Task: estimate the r2SCAN + a Boltzmann size-effect model result for ScPtGa in Pnma, No. 62 ((011) top surface, current in that plane and perpendicular to [100], single crystal with fully diffuse surfaces) (remark: not checked against measurements; its bulk resistivity comes from a calculation that missed its lab check).
Answer: resistivity at 295 K for a film thickness of 5 nm 62.8 uOhm cm, resistivity at 295 K for a film thickness of 10 nm 50.2 uOhm cm and resistivity at 295 K for a film thickness of 20 nm 43.8 uOhm cm